{"formula": "β-Si₃N₄(0001) functionalized with NH₂ at 6.0/nm² and NH at 6.0/nm²", "case": "band of the Hf-N stretch of N bonded to two C and Hf (one mode per cell) at the reacting site before the step N-Hf(NH2)(NEtMe)2* + NH3 → N-Hf(NH2)2(NEtMe)* + HNEtMe (earlier: Hf(NEtMe)4 binds at N-H and loses NEtMe as HNEtMe, then NH3 replaces the grafted group's NEtMe with NH2, releasing HNEtMe), simulation cell of 1.5 nm²", "xc": "PBEsol", "remark": "not checked against measurements; less sure, as it couples to atoms that were held", "absolute IR intensity A per cell (E-field perpendicular to the surface) [km/mol]": 0.1}
{"formula": "reaction Ti(N(CH3)2)2(Cp)* → Ti(N(CH3)2)2* + (Cp)* on Si/Ti-terminated C54-TiSi2(131) (axes a < b < c)", "xc": "RPBE//rev-vdW-DF2", "remark": "this method puts whole depositions too far uphill", "reaction energy at infinite separation of the adsorbed species [eV]": -0.89}
{"formula": "NO adsorbate on Al/Cu-terminated η2-CuAl(001) slab (axes b < c < a)", "xc": "detailed balance with unit sticking on rev-vdW-DF2", "remark": "this method missed its lab check on binding energies", "log10 of the thermal desorption rate constant k_des in s⁻¹ at 200 °C": -10.8, "log10 of the thermal desorption rate constant k_des in s⁻¹ at 300 °C": -5.9, "log10 of the thermal desorption rate constant k_des in s⁻¹ at 400 °C": -2.6}
{"formula": "first intermediate in the aqueous cleavage of the Hf-O bond of Hf(OH)3-OZr(OH)3 (a cluster model of doped or mixed HfO2) by HF2⁻", "case": "3 further explicit waters, etchant at 1 mol/L, a path on which the metal first binds the new group; at this point: with the bond whole and a new group other than water on the metal", "xc": "ωB97M-V/SMD//B3LYP-D4", "Wiberg bond index of the Hf–O bond to the leaving group": 0.45}
{"formula": "diffusion of subsurface O toward the Ru(101̄0) surface", "case": "most weakly bound atom of a 10.1 atoms/nm² O adlayer (7 per cell), the rest remaining adsorbed, from its most stable site at a depth of 2.15–4.3 Å to its most stable subsurface site within 2.15 Å of the surface", "xc": "RPBE on rescaled rev-vdW-DF2 geometries", "remark": "not checked against measurements; metastable, as a structure with another adatom moved lies lower; the saddle leads to a state with another adatom moved; not the effective barrier, as the route passes a lower minimum that would trap the atom", "saddle-point energy relative to the initial site, ZPE not included [eV]": 1.41}
{"formula": "hexagonal TaN (tantalum mononitride)", "sg": "P6̄2m", "case": "Re interstitial migration", "xc": "RPBE on r²SCAN geometries", "remark": "not checked against measurements", "activation energy for migration in the [001] direction [eV]": 2.31, "activation energy for migration in three dimensions [eV]": 2.88}
{"formula": "protonolysis reaction B(CH₃)₃(g) + CH₃SH(g) → B(CH₃)₂(SCH₃)(g) + CH₄(g)", "xc": "ωB97X-D3(BJ)", "S(TS) − S(separated reactants) at 298 K and 1 bar on the singlet spin surface [J/(mol K)]": -180.8, "zero-point energy correction to the activation enthalpy from separated reactants (singlet pathway) [kJ mol⁻¹]": 7.3}
{"formula": "CH3CH(CH3)NC(CH3)N adsorbed on Al/Cu-terminated θ-CuAl2(101)", "xc": "RPBE//rev-vdW-DF2", "remark": "the same calculation in rev-vdW-DF2 missed its lab check", "formation energy (gas-phase references: CH₄, NH₃, H₂) [eV]": 5.24}
{"formula": "hydroxylated monoclinic HfO₂(001) surface bearing 7.6 bridging OH per nm²", "case": "reaction O-Zr(NMe2)3* + H2O → O-Zr(NMe2)2(OH)* + HNMe2 (co-reactant's ligand exchange; following O-H* + Zr(NMe2)4 → O-Zr(NMe2)3* + HNMe2; the grafted Zr is bonded to two O and one OH of the surface), simulation cell of area 1.06 nm²", "xc": "rev-vdW-DF2//r²SCAN+rVV10", "remark": "not checked against measurements", "binding energy of the reactant to the surface (negative if bound) [eV]": -0.89, "reaction energy with reactants and products at infinite separation [eV]": -0.41, "final-state energy with the by-product desorbed, referenced to the isolated reactants (best site found) [eV]": -0.98, "energy change on going from infinitely separated reactants to surface-bound products, before any desorb [eV]": -1.33, "energy of desorption of the volatile reaction product [eV]": 0.93}
{"formula": "amorphous In-Ga-Zn-O (In:Ga:Zn = 2:3:1)", "case": "O atom (bonded to 2 In and 1 Ga; 1.80 Å from the defect) at interstitial H (charge +1; as a hydroxyl; nearest metals Ga at 2.5 Å, In at 2.7 Å, In at 2.9 Å, Zn at 3.1 Å and Ga at 3.1 Å)", "xc": "LAK on r²SCAN geometries", "remark": "such values missed their lab check; a learned potential made the glass; the sign means little, as η is near 1", "C_Q(¹⁷O) [MHz]": -3.71}
{"formula": "InGaZnO₄ with an amorphous structure", "case": "In atom (bonded to 6 O and 1 H; to 6 O without the defect; 2.25 Å from the defect) at an O vacancy with one H 2.3 Å away (charge +1; as H on metal; the missing O was bonded to 1 In, 1 Ga and 2 Zn; the metals nearest to the vacant site are Ga at 2.0 Å, Zn at 2.2 Å, Zn at 2.4 Å, In at 3.0 Å and Ga at 3.1 Å)", "xc": "r²SCAN", "remark": "such values missed their lab check, which had only other elements; a learned potential made the glass", "¹¹⁵In C_Q [MHz]": 148, "η (EFG)": 0.42}
{"formula": "amorphous gallium-zinc oxide (5:1 Ga:Zn)", "case": "O atom (bonded to 3 Ga at 1.83 to 2.06 Å), pristine, quenched model 7", "xc": "LAK on r²SCAN geometries", "remark": "such values missed their lab check; a learned potential made the glass", "C_Q(¹⁷O) [MHz]": 4.61}